Relaxed structures from a DFT study of a vacancy of B in BN (F-43m)

They can include metastable forms and reference structures, such as a clean host or a free molecule. Learned potentials proposed many of the starting structures, and made any amorphous part.

A periodic cell (B107N108, charge -1, net moment 2 μB), relaxed in HSE06:
215
Lattice="0 10.8294 0 -10.8294 0 0 0 0 10.8294" pbc="T T T"
B -1.791 1.789 0.002
B -3.609 3.61 -0.001
B -5.415 5.414 0.001
B -1.803 5.417 0.001
B -7.219 7.22 0
B -3.611 7.218 0.008
B -0.001 7.23 0
B -9.039 9.037 0.002
B -5.412 9.026 0.001
B -1.781 9.048 0.043
B -3.599 10.828 0
N -6.317 0.903 0.901
N -2.704 0.897 0.898
N -8.108 2.721 0.902
N -4.511 2.706 0.901
N -0.9 2.706 0.9
N -9.926 4.512 0.901
N -6.315 4.514 0.902
N -2.708 4.511 0.902
N -8.123 6.318 0.902
N -4.519 6.31 0.904
N -0.904 6.316 0.903
N -9.932 8.125 0.899
N -6.318 8.121 0.903
N -2.73 8.099 0.908
N -8.123 9.929 0.9
N -4.513 9.925 0.903
N -9.839 0.99 0.964
N -0.975 9.854 0.974
B -7.218 1.806 1.804
B -3.601 1.795 1.799
B -0.002 1.789 1.79
B -9.023 3.611 1.804
B -5.413 3.608 1.804
B -1.802 3.605 1.801
B -7.221 5.416 1.804
B -3.611 5.412 1.806
B -0.002 5.417 1.803
B -9.034 7.228 1.799
B -5.417 7.218 1.806
B -1.811 7.221 1.81
B -7.224 9.027 1.802
B -3.608 9.018 1.81
B -0.043 9.048 1.78
B -9.04 10.827 1.79
B -5.412 10.827 1.803
B -1.781 10.786 1.78
N -8.114 0.906 2.713
N -4.513 0.9 2.707
N -0.899 0.897 2.704
N -9.923 2.715 2.713
N -6.315 2.708 2.708
N -2.706 2.704 2.705
N -8.121 4.514 2.708
N -4.513 4.509 2.708
N -0.903 4.511 2.707
N -9.929 6.316 2.707
N -6.32 6.316 2.708
N -2.713 6.309 2.712
N -8.125 8.123 2.705
N -4.52 8.116 2.712
N -0.909 8.099 2.729
N -9.932 9.93 2.704
N -6.318 9.926 2.707
N -2.73 9.92 2.729
B -7.219 0 3.609
B -9.024 1.805 3.608
B -5.412 1.802 3.607
B -1.799 1.795 3.6
B -7.219 3.61 3.608
B -3.608 3.605 3.607
B 0 3.61 3.609
B -9.027 5.417 3.607
B -5.416 5.413 3.609
B -1.807 5.412 3.61
B -7.224 7.221 3.607
B -3.612 7.217 3.612
B -0.009 7.218 3.611
B -9.035 9.03 3.6
B -5.417 9.022 3.61
B -1.811 9.018 3.608
B -3.611 10.82 3.611
B -0.001 10.828 3.598
N -9.926 0.903 4.512
N -6.316 0.903 4.512
N -2.708 0.9 4.512
N -8.12 2.709 4.512
N -4.512 2.706 4.511
N -0.902 2.706 4.511
N -9.926 4.514 4.512
N -6.317 4.512 4.512
N -2.709 4.509 4.513
N -8.123 6.317 4.511
N -4.515 6.314 4.514
N -0.904 6.31 4.518
N -9.929 8.121 4.512
N -6.32 8.12 4.513
N -2.713 8.116 4.519
N -8.123 9.927 4.511
N -4.519 9.925 4.518
N -0.904 9.925 4.512
B -9.025 0.001 5.412
B -7.219 1.805 5.413
B -3.608 1.802 5.411
B 0.001 1.804 5.412
B -9.024 3.61 5.413
B -5.414 3.609 5.413
B -1.804 3.608 5.412
B -7.22 5.415 5.413
B -3.61 5.413 5.415
B -0.002 5.414 5.414
B -9.027 7.222 5.411
B -5.416 7.219 5.415
B -1.807 7.218 5.416
B -7.221 9.025 5.412
B -3.611 9.022 5.416
B -0.002 9.026 5.412
B -5.415 10.827 5.414
B -1.803 10.827 5.412
N -8.12 0.904 6.314
N -4.513 0.903 6.315
N -0.902 0.903 6.316
N -9.925 2.709 6.314
N -6.316 2.708 6.316
N -2.708 2.708 6.314
N -8.121 4.513 6.316
N -4.513 4.512 6.317
N -0.903 4.514 6.315
N -9.926 6.316 6.315
N -6.317 6.316 6.317
N -2.709 6.316 6.319
N -8.121 8.121 6.314
N -4.513 8.12 6.319
N -0.903 8.121 6.317
N -9.926 9.927 6.316
N -6.315 9.926 6.315
N -2.708 9.926 6.317
B -10.828 0.001 7.223
B -7.215 0 7.214
B -3.609 -0.001 7.219
B -9.025 1.805 7.218
B -5.413 1.805 7.218
B -1.805 1.806 7.217
B -7.219 3.61 7.218
B -3.609 3.61 7.218
B 0.001 3.614 7.214
B -9.024 5.416 7.218
B -5.414 5.415 7.22
B -1.804 5.416 7.22
B -7.219 7.22 7.218
B -3.608 7.221 7.223
B 0 7.22 7.219
B -9.023 9.024 7.217
B -5.413 9.025 7.22
B -1.802 9.027 7.224
N -9.924 0.905 8.117
N -6.315 0.904 8.119
N -2.714 0.906 8.113
N -8.12 2.709 8.12
N -4.513 2.709 8.119
N -0.902 2.721 8.107
N -9.925 4.514 8.119
N -6.316 4.513 8.12
N -2.708 4.514 8.12
N -8.12 6.316 8.119
N -4.512 6.317 8.122
N -0.902 6.318 8.122
N -9.923 8.115 8.113
N -6.315 8.121 8.12
N -2.706 8.123 8.125
N -8.108 9.927 8.107
N -4.511 9.927 8.122
N -0.9 9.929 8.123
B -9.025 0.003 9.024
B -5.412 0.001 9.025
B -10.827 1.804 9.025
B -7.219 1.805 9.024
B -3.609 1.805 9.023
B -9.025 3.61 9.024
B -5.413 3.61 9.023
B -1.805 3.611 9.022
B -7.219 5.416 9.024
B -3.608 5.417 9.026
B 0.001 5.417 9.025
B -9.024 7.22 9.023
B -5.412 7.221 9.026
B -1.8 7.228 9.034
B -7.218 9.024 9.022
B -3.601 9.03 9.034
B -0.003 9.037 9.039
B -1.791 10.826 9.039
N -0.965 0.99 9.839
N -9.839 9.863 9.838
N -8.117 0.905 9.923
N -4.513 0.903 9.925
N -9.924 2.712 9.923
N -6.315 2.709 9.925
N -2.714 2.715 9.923
N -8.12 4.514 9.925
N -4.513 4.514 9.926
N -0.902 4.512 9.926
N -9.926 6.316 9.925
N -6.316 6.316 9.926
N -2.708 6.316 9.928
N -8.114 8.115 9.923
N -4.513 8.121 9.928
N -0.899 8.125 9.931
N -6.317 9.927 9.926
N -2.704 9.93 9.932
B -7.223 0.001 10.828
B -9.025 1.804 10.826
B -5.412 1.804 10.828
B -10.828 3.606 10.828
B -7.215 3.614 10.828
B -9.025 5.417 10.828

A periodic cell (B107N108, charge -2, net moment 1 μB), relaxed in HSE06:
215
Lattice="0 10.8294 0 -10.8294 0 0 0 0 10.8294" pbc="T T T"
B -7.228 0.001 0
B -9.049 1.782 0.035
B -7.217 3.612 0.007
B -9.027 5.412 0.001
B -5.415 5.414 0.002
B -7.219 7.219 0.002
B -3.612 7.217 0.008
B -0.001 7.229 0.001
B -9.033 9.034 0.015
B -5.412 9.026 0.002
B -1.782 9.051 0.036
N -6.316 0.903 0.903
N -2.702 0.893 0.893
N -8.097 2.73 0.907
N -4.511 2.706 0.9
N -0.894 2.7 0.893
N -9.925 4.513 0.903
N -6.311 4.517 0.904
N -2.706 4.51 0.9
N -8.121 6.317 0.904
N -4.518 6.311 0.904
N -0.903 6.316 0.903
N -9.929 8.12 0.902
N -6.317 8.121 0.904
N -2.731 8.097 0.907
N -8.12 9.928 0.902
N -4.514 9.924 0.904
N -9.835 0.969 0.969
N -0.971 9.836 0.97
B -9.049 0.035 1.782
B -5.412 -0.001 1.802
B -10.794 1.766 1.766
B -7.221 1.809 1.809
B -3.593 1.791 1.791
B -9.02 3.606 1.808
B -5.41 3.607 1.803
B -1.792 3.593 1.791
B -7.219 5.415 1.806
B -3.607 5.41 1.803
B 0.001 5.413 1.802
B -9.033 7.226 1.802
B -5.416 7.219 1.806
B -1.809 7.221 1.809
B -7.226 9.032 1.802
B -3.607 9.02 1.808
B -0.036 9.051 1.781
B -1.767 10.793 1.767
N -8.097 0.907 2.73
N -4.511 0.9 2.706
N -0.894 0.893 2.701
N -9.919 2.725 2.725
N -6.309 2.711 2.711
N -2.702 2.702 2.701
N -8.117 4.519 2.712
N -4.51 4.51 2.708
N -0.901 4.51 2.706
N -9.927 6.316 2.709
N -6.318 6.317 2.71
N -2.712 6.309 2.711
N -8.124 8.124 2.707
N -4.519 8.116 2.713
N -0.908 8.097 2.731
N -9.93 9.93 2.707
N -6.316 9.927 2.709
N -2.726 9.919 2.725
B -7.217 0.008 3.611
B 0.001 -0.001 3.593
B -9.02 1.808 3.606
B -5.41 1.804 3.607
B -1.792 1.791 3.593
B -10.821 3.607 3.607
B -7.218 3.611 3.61
B -3.604 3.603 3.603
B -9.025 5.416 3.609
B -5.414 5.414 3.609
B -1.804 5.41 3.607
B -7.224 7.223 3.608
B -3.611 7.217 3.61
B -0.008 7.217 3.611
B -9.036 9.035 3.599
B -5.416 9.025 3.61
B -1.809 9.02 3.606
B -3.608 10.821 3.607
N -9.925 0.904 4.513
N -6.311 0.904 4.517
N -2.706 0.9 4.51
N -8.117 2.713 4.518
N -4.51 2.708 4.51
N -0.901 2.706 4.51
N -9.925 4.517 4.517
N -6.316 4.514 4.514
N -2.708 4.51 4.51
N -8.122 6.319 4.514
N -4.515 6.315 4.514
N -0.904 6.311 4.517
N -9.928 8.121 4.513
N -6.32 8.122 4.514
N -2.713 8.116 4.518
N -8.121 9.928 4.513
N -4.518 9.925 4.517
N -0.904 9.924 4.513
B -9.027 0.002 5.411
B -5.415 0.002 5.414
B -1.803 -0.001 5.412
B -7.219 1.807 5.415
B -3.607 1.804 5.409
B 0.001 1.803 5.412
B -9.025 3.61 5.416
B -5.414 3.61 5.413
B -1.804 3.607 5.409
B -7.221 5.416 5.415
B -3.61 5.414 5.413
B -0.002 5.415 5.414
B -9.028 7.222 5.413
B -5.416 7.221 5.415
B -1.807 7.219 5.415
B -7.223 9.028 5.413
B -3.61 9.025 5.416
B -0.002 9.026 5.411
N -8.121 0.904 6.316
N -4.518 0.904 6.31
N -0.903 0.903 6.316
N -9.927 2.709 6.315
N -6.318 2.71 6.317
N -2.712 2.711 6.309
N -8.122 4.514 6.319
N -4.515 4.514 6.315
N -0.904 4.517 6.31
N -9.927 6.317 6.317
N -6.318 6.318 6.318
N -2.71 6.318 6.317
N -8.122 8.121 6.316
N -4.515 8.122 6.319
N -0.904 8.121 6.317
N -9.926 9.926 6.315
N -6.317 9.927 6.317
N -2.71 9.927 6.315
B -7.218 0.003 7.218
B -3.612 0.008 7.217
B -0.001 0.001 7.228
B -9.032 1.802 7.225
B -5.416 1.807 7.218
B -1.809 1.809 7.22
B -7.224 3.609 7.223
B -3.611 3.611 7.217
B -0.008 3.612 7.217
B -9.028 5.413 7.222
B -5.416 5.416 7.221
B -1.807 5.415 7.219
B -7.221 7.221 7.22
B -3.609 7.223 7.223
B -0.003 7.219 7.218
B -9.026 9.026 7.218
B -5.413 9.028 7.222
B -1.803 9.032 7.225
N -9.928 0.902 8.119
N -6.317 0.904 8.12
N -2.731 0.907 8.097
N -8.124 2.707 8.123
N -4.519 2.713 8.116
N -0.908 2.73 8.097
N -9.928 4.513 8.121
N -6.32 4.514 8.122
N -2.713 4.519 8.116
N -8.122 6.316 8.121
N -4.514 6.319 8.122
N -0.904 6.317 8.121
N -9.925 8.114 8.113
N -6.317 8.121 8.121
N -2.708 8.124 8.124
N -8.113 9.925 8.113
N -4.514 9.928 8.121
N -0.903 9.928 8.119
B -9.032 0.016 9.031
B -5.412 0.002 9.026
B -1.783 0.035 9.049
B -7.226 1.802 9.032
B -3.607 1.808 9.019
B -0.035 1.782 9.049
B -9.036 3.599 9.035
B -5.416 3.61 9.024
B -1.809 3.606 9.019
B -7.223 5.413 9.027
B -3.61 5.416 9.024
B -0.002 5.412 9.026
B -9.026 7.218 9.025
B -5.413 7.222 9.027
B -1.802 7.226 9.032
B -7.218 9.026 9.025
B -3.599 9.035 9.035
B -0.016 9.034 9.033
N -0.97 0.969 9.835
N -9.835 9.836 9.834
N -8.12 0.902 9.928
N -4.514 0.904 9.924
N -9.931 2.707 9.93
N -6.316 2.709 9.926
N -2.725 2.725 9.918
N -8.121 4.513 9.928
N -4.518 4.517 9.925
N -0.904 4.513 9.924
N -9.926 6.316 9.926
N -6.317 6.317 9.927
N -2.71 6.316 9.927
N -8.114 8.114 9.925
N -4.514 8.121 9.928
N -0.902 8.12 9.928
N -6.316 9.926 9.926
N -2.708 9.93 9.93
B -3.594 -0.001 10.828
B -5.413 1.803 10.828
B -1.767 1.766 10.794
B -3.607 3.607 10.821
B 0.001 3.593 10.828
B -1.803 5.413 10.828

A periodic cell (B107N108, charge -3), relaxed in HSE06:
215
Lattice="0 10.8294 0 -10.8294 0 0 0 0 10.8294" pbc="T T T"
B -9.058 1.771 0.035
B -7.219 3.61 0.007
B -3.61 7.22 0.007
B -1.77 9.059 0.034
N -6.315 0.905 0.903
N -2.707 0.898 0.896
N -8.097 2.733 0.908
N -4.513 2.709 0.901
N -0.897 2.708 0.896
N -9.925 4.515 0.903
N -6.311 4.519 0.903
N -2.709 4.513 0.901
N -8.121 6.317 0.901
N -4.518 6.311 0.903
N -0.904 6.316 0.903
N -9.932 8.123 0.896
N -6.317 8.121 0.901
N -2.733 8.097 0.908
N -8.122 9.932 0.896
N -4.514 9.925 0.903
N -9.844 0.986 0.985
N -0.985 9.844 0.984
B -9.058 0.036 1.77
B -5.415 0 1.8
B -10.793 1.771 1.77
B -7.223 1.809 1.807
B -3.595 1.793 1.791
B -9.02 3.607 1.807
B -5.412 3.608 1.803
B -1.792 3.596 1.791
B -7.221 5.418 1.802
B -3.608 5.412 1.802
B 0 5.415 1.801
B -9.037 7.234 1.791
B -5.417 7.222 1.802
B -1.808 7.224 1.807
B -7.234 9.038 1.791
B -3.606 9.021 1.807
B -0.035 9.059 1.769
B -1.77 10.794 1.769
N -8.097 0.91 2.732
N -4.513 0.902 2.707
N -0.897 0.898 2.706
N -9.92 2.733 2.732
N -6.309 2.713 2.712
N -2.704 2.704 2.703
N -8.116 4.52 2.712
N -4.511 4.512 2.707
N -0.902 4.513 2.707
N -9.927 6.317 2.707
N -6.318 6.319 2.707
N -2.713 6.31 2.712
N -8.125 8.126 2.703
N -4.52 8.117 2.712
N -0.909 8.097 2.731
N -9.932 9.932 2.706
N -6.317 9.928 2.707
N -2.733 9.92 2.731
B -7.219 0.009 3.609
B 0 0.001 3.591
B -9.02 1.809 3.605
B -5.412 1.804 3.607
B -1.792 1.793 3.594
B -10.821 3.611 3.609
B -7.219 3.611 3.609
B -3.604 3.605 3.603
B -9.025 5.418 3.607
B -5.415 5.415 3.607
B -1.804 5.412 3.607
B -7.225 7.225 3.603
B -3.611 7.219 3.609
B -0.008 7.22 3.609
B -9.037 9.038 3.594
B -5.417 9.026 3.607
B -1.808 9.021 3.605
B -3.61 10.821 3.609
N -9.925 0.905 4.513
N -6.311 0.904 4.517
N -2.708 0.902 4.511
N -8.116 2.713 4.519
N -4.511 2.709 4.51
N -0.902 2.709 4.511
N -9.925 4.519 4.517
N -6.315 4.514 4.513
N -2.709 4.512 4.51
N -8.121 6.319 4.51
N -4.514 6.316 4.513
N -0.904 6.311 4.517
N -9.927 8.121 4.511
N -6.318 8.121 4.51
N -2.713 8.117 4.519
N -8.121 9.928 4.511
N -4.518 9.926 4.517
N -0.904 9.925 4.513
B -9.027 0 5.413
B -5.415 0 5.413
B -1.802 0 5.413
B -7.221 1.804 5.416
B -3.608 1.804 5.41
B 0 1.802 5.413
B -9.026 3.608 5.416
B -5.415 3.609 5.413
B -1.804 3.608 5.41
B -7.221 5.415 5.413
B -3.609 5.415 5.413
B 0 5.415 5.413
B -9.025 7.222 5.41
B -5.415 7.221 5.413
B -1.804 7.222 5.416
B -7.221 9.026 5.41
B -3.608 9.026 5.416
B 0 9.028 5.413
N -8.121 0.902 6.316
N -4.518 0.904 6.31
N -0.904 0.905 6.314
N -9.927 2.709 6.316
N -6.318 2.709 6.317
N -2.713 2.713 6.308
N -8.121 4.511 6.317
N -4.514 4.514 6.314
N -0.904 4.519 6.31
N -9.925 6.311 6.31
N -6.315 6.316 6.314
N -2.709 6.319 6.317
N -8.116 8.117 6.308
N -4.511 8.121 6.317
N -0.902 8.121 6.316
N -9.925 9.925 6.314
N -6.311 9.926 6.31
N -2.709 9.928 6.316
B -3.61 0.009 7.218
B 0 0 7.236
B -9.037 1.793 7.233
B -5.418 1.804 7.22
B -1.809 1.809 7.222
B -7.225 3.605 7.224
B -3.611 3.611 7.217
B -0.008 3.61 7.218
B -9.026 5.412 7.22
B -5.415 5.415 7.219
B -1.804 5.418 7.22
B -10.821 7.22 7.218
B -7.218 7.219 7.217
B -3.604 7.226 7.224
B -9.021 9.021 7.222
B -5.412 9.026 7.22
B -1.792 9.038 7.233
B -7.219 10.821 7.218
N -9.932 0.897 8.121
N -6.317 0.902 8.12
N -2.733 0.91 8.095
N -8.126 2.704 8.124
N -4.52 2.713 8.115
N -0.909 2.733 8.095
N -9.927 4.513 8.12
N -6.318 4.511 8.12
N -2.713 4.52 8.115
N -8.116 6.31 8.115
N -4.511 6.319 8.12
N -0.902 6.317 8.12
N -9.92 8.097 8.095
N -6.309 8.117 8.115
N -2.704 8.126 8.124
N -8.097 9.92 8.095
N -4.513 9.928 8.12
N -0.897 9.932 8.121
B -5.415 0 9.026
B -7.234 1.793 9.036
B -3.606 1.809 9.019
B -9.037 3.596 9.036
B -5.418 3.608 9.024
B -1.809 3.607 9.019
B -7.221 5.412 9.024
B -3.608 5.418 9.024
B 0 5.415 9.026
B -9.02 7.224 9.019
B -5.412 7.222 9.024
B -1.792 7.234 9.036
B -7.223 9.021 9.019
B -3.595 9.038 9.036
B -1.771 0.036 9.057
B -0.036 1.771 9.057
B -10.793 9.059 9.057
B -9.058 10.794 9.057
N -0.986 0.986 9.843
N -9.844 9.844 9.843
N -8.122 0.897 9.931
N -4.514 0.905 9.924
N -9.932 2.707 9.931
N -6.317 2.709 9.926
N -2.733 2.733 9.919
N -8.121 4.513 9.926
N -4.518 4.519 9.924
N -0.904 4.515 9.924
N -9.925 6.315 9.924
N -6.311 6.311 9.924
N -2.709 6.317 9.926
N -8.097 8.097 9.919
N -4.512 8.121 9.926
N -0.897 8.123 9.931
N -6.315 9.925 9.924
N -2.707 9.932 9.931
B -7.237 0 10.828
B -3.592 0 10.828
B -5.415 1.802 10.828
B -1.771 1.771 10.792
B -3.61 3.611 10.82
B 0 3.593 10.828
B -9.027 5.415 10.828
B -5.415 5.415 10.828
B -1.802 5.415 10.828
B -7.219 7.22 10.82
B 0 7.238 10.828
B -5.415 9.028 10.828
B -9.058 9.059 10.792
